LDA predicts that Pt3Al (space group P4/mbm) has a calculated bandgap energy of 0.00 eV. HSE06 predicts that Fe3Co2Pt (space group P-3m1, trigonal) has a calculated bandgap energy of 0.00 eV. HISS predicts that the Ni2HfGe2(100) surface (space group I4/mmm, tetragonal) (thickness t = 3.8 Å) has a calculated bandgap energy of 0.00 eV. r2SCAN-L gives RhSe2O8 (space group C2/m, monoclinic) a calculated bandgap energy of 0.00 eV.